[CrF3(H2O)2]⁻(aq), square pyramidal, quintet
functional: ωB97M-V/SMD//B3LYP-D4 with no outer waters
intrinsic atomic orbital charge on Cr: 1.24 e
mean intrinsic atomic orbital charge per F ligand: -0.80 e
mean intrinsic atomic orbital charge per water ligand: 0.07 e
intrinsic atomic orbital charge on the most positive H: 0.430 e
spin population on Cr: 3.86

reaction 2 Ni(Me-amd)2(g) + 11/2 [AlH(CH3)2]2(g) → Ni2Al3(s) + 2 Al(Me-amd)(CH3)2(g) + 6 Al(CH3)3(g) + 2 CH3NC(CH3)NCH2(g) + 13/2 H2(g), Me-amd: N,N'-dimethylacetamidinate
functional: RPBE//rev-vdW-DF2
remark: this method missed its lab check, putting depositions too far uphill
electronic reaction energy: -2.19 eV
reaction free energy with each gas at 1 bar (200 °C): -8.83 eV
reaction free energy with each gas at 1 bar (300 °C): -10.07 eV
reaction free energy with each gas at 1 bar (400 °C): -11.31 eV

clean GaAs(110), O atom (bonded to C) of intact adsorbed CO, coverage = 0.74/nm2
functional: PBEsol ΔSCF on r2SCAN+rVV10 geometries
remark: its lab check passed, but had no case like this; less sure, as electrons probably drifted into a level that the hole pulls down
core-level O 1s binding energy (from the vacuum level of the adsorbate-free surface, calibrated to one measured line): 539.05 eV

oxidation of the Si–H bond in SiH(OH)2-H by H2O2 in aqueous solution, +3 explicit H2O, 1 M etchant, 1-step oxidation
functional: B3LYP-D4/C-PCM
remark: this method missed its lab check
Gibbs energy rise at 25 °C (between the two points that set ωB97M-V's barrier): 111.0 kJ/mol

Zn-substituted polar orthorhombic Hf0.5Zr0.5O2 with Zn on 3.12% of cation sites and 1.56% of the O sites vacant to compensate it, (001) film with ε_xx = ε_yy = 0% in the film plane, one Zr16Hf15ZnO63 SQS supercell, all polar units switched together via the tetragonal phase
functional: r2SCAN
remark: not checked against measurements
switching barrier: 46.6 meV per formula unit
energy of the reversed state relative to the start, with the dopants left in place: 10.3 meV per formula unit
spontaneous polarization (half the charge switched along c): 47.7 μC/cm²

Al(111) surface, no adsorbates or surface termination groups, reaction ZnEt* → Zn* + Et* (further dissociation; following ZnEt2 → ZnEt* + Et*; the grafted Zn is bonded to three Al of the surface), 1.10 nm² surface cell
functional: RPBE//r2SCAN+rVV10
remark: not checked against measurements
reaction energy: 0.41 eV
reaction energy (to the product, at the best site found): 0.03 eV

isolated Mo adatom on Pd(111) at an A step (square microfacet)
functional: transition-state theory on RPBE with PBEsol's prefactor
remark: the same calculation in r2SCAN+rVV10 missed its lab check on barriers; the adatom is metastable, as it's lower once it enters or rearranges the surface; functionals disagree on its spin; the slab's magnetism may be an artefact
rate per path of descending the step by a hop (25 °C): 0.00013 s⁻¹
rate per path of descending the step by a hop (100 °C): 0.28 s⁻¹
rate per path of descending the step by a hop (250 °C): 1700 s⁻¹
rate per path of descending the step by a hop (400 °C): 210000 s⁻¹

heavily doped InAs (F-43m) with 3.12% substitution of In by Hg ([Hg] = 5.6×10²⁰ cm⁻³), host at its undoped r2SCAN+rVV10 lattice constants, with regularly spaced neutral dopants
functional: r2SCAN
remark: not checked against measurements
mean linear lattice strain if the cell were freed: -0.016 %
linear lattice strain per dopant density: -0.29 Å³
calculated change in the band gap from the dopants' lattice strain alone: 0.003 eV